First-principles data

With r2SCAN+rVV10 with HSE06 band edges, we obtain for the Bi2Ti4O11(100)/Ba3SiO5(001) heterointerface a valence band offset of Bi2Ti4O11 with respect to Ba3SiO5 of -1.25 eV and a conduction band offset of Bi2Ti4O11 with respect to Ba3SiO5 of -2.63 eV.
Calculations on P4/mbm RbAlF4(100) on F-43m CdTe(110) with r2SCAN+rVV10 with HSE06 band edges yield a valence band offset of RbAlF4 with respect to CdTe of -4.84 eV and a conduction band offset of RbAlF4 with respect to CdTe of 3.53 eV.
With r2SCAN+rVV10 with HSE06 band edges, we obtain for the Pb2ZrTiO6(110) [perovskite (100)]/Sb2Se3(100) heterointerface a valence band offset of Pb2ZrTiO6 with respect to Sb2Se3 of -0.476 eV.
With r2SCAN+rVV10 with HSE06 band edges, we obtain for the Sr3BiN(110)/SrF2(110) heterointerface a valence band offset of Sr3BiN with respect to SrF2 of 7.53 eV and a conduction band offset of Sr3BiN with respect to SrF2 of -0.814 eV.
Calculations on the ZnO(11-20)/AlGa3N4(010) [wurtzite (11-20)] heterointerface with r2SCAN+rVV10 with HSE06 band edges yield a valence band offset of ZnO with respect to AlGa3N4 of -0.649 eV and a conduction band offset of ZnO with respect to AlGa3N4 of -1.86 eV.
With r2SCAN+rVV10 with HSE06 band edges, we obtain for the AlAs(110)/Sb2Te2Se(0001) heterointerface a valence band offset of AlAs with respect to Sb2Te2Se of -0.652 eV and a conduction band offset of AlAs with respect to Sb2Te2Se of 1.12 eV.
With r2SCAN+rVV10 with HSE06 band edges, we obtain for the Ga2AsP(001) [zincblende (100)]/MoSe2(0001) heterointerface a valence band offset of Ga2AsP with respect to MoSe2 of 0.641 eV and a conduction band offset of Ga2AsP with respect to MoSe2 of 0.999 eV.
Calculations on the Xe(100)/BaSnO3(100) heterointerface with r2SCAN+rVV10 with HSE06 band edges yield a valence band offset of Xe with respect to BaSnO3 of -0.905 eV and a conduction band offset of Xe with respect to BaSnO3 of 3.48 eV.
With r2SCAN+rVV10 with HSE06 band edges, we obtain for the BaO(100)/cubic ZrO2(110) heterointerface a valence band offset of BaO with respect to ZrO2 of 0.445 eV and a conduction band offset of BaO with respect to ZrO2 of -1.32 eV.
Calculations on P63/mmc WSe2(0001) on P63/mmc MoSe2(0001) with r2SCAN+rVV10 with HSE06 band edges yield a valence band offset of WSe2 with respect to MoSe2 of 0.169 eV and a conduction band offset of WSe2 with respect to MoSe2 of 0.183 eV. In the lab, the interface of WSe2 with MoSe2 shows a valence band offset of 300 meV (WSe2's edge is the higher, monolayer heterobilayer, valence band edge at K, sub-micrometer ARPES).
With r2SCAN+rVV10 with HSE06 band edges, we obtain for the Ba2TiO4(001)/BaSe3(100) heterointerface a valence band offset of Ba2TiO4 with respect to BaSe3 of -1.84 eV and a conduction band offset of Ba2TiO4 with respect to BaSe3 of 2.07 eV.
Calculations on the AlSb(110)/BaCeO3(001) heterointerface with r2SCAN+rVV10 with HSE06 band edges yield a valence band offset of AlSb with respect to BaCeO3 of 2.92 eV and a conduction band offset of AlSb with respect to BaCeO3 of 0.572 eV.